First-principles data

Within r²SCAN, an unsupported 1.05-nm-thick nanosheet with (110) faces, made of ruthenium aluminide (Pm-3m) (5 atomic planes, ordered array of 7.9 O adatoms per nm² on the upper surface, at 300 K, current flow in the [001] direction) (remark: not checked against measurements; magnetic here, unlike the bulk, perhaps spuriously; functionals differ widely on its moments) is found to have a conductance per unit width in the ballistic limit of 13.8 G₀/nm, a ballistic conductance per unit area of 1.02 ×10¹⁵ S/m², a ballistic conductance per unit area normalised by its bulk value of 0.802, a bulk-normalized conductivity (CRTA, same τ as bulk) of 0.591, a majority-spin fraction of the ballistic conductance of 45 % and a ballistic conductance relative to the clean film along the same crystal direction of 0.903.
The Si–vacancy complex (SiC–VC) in 4H-silicon carbide (4H polytype, charge 0, on the C site with 4 Si at 1.89 Å and the C site with 4 Si at 1.88 to 1.90 Å, atom: C with 4 Si at 1.90 to 1.97 Å, 2.9 Å from the defect) was studied in r²SCAN (remark: leaves out electrons in basins with no nucleus), where its QTAIM atomic charge of C in the ground state equals -2.65 e and its change in C Bader charge relative to the perfect crystal equals 0.08 e.
dissociative electron capture by gaseous BH2(OH) to give BH(OH)⁻ and atomic hydrogen was studied in B2GP-PLYP-D3(BJ)//ωB97X-D3(BJ) (remark: not checked against measurements), where its thermochemical threshold Eth(0 K) equals 4.40 eV.
Within r2SCAN+rVV10, Li single atom + V_S(top) + V_S(bottom), nearest pair, in free-standing 1T-PtS2 monolayer (remark: not checked against measurements; the empty opening is metastable) is found to have a through-sheet diffusion barrier from where the atom lands of 1.53 eV.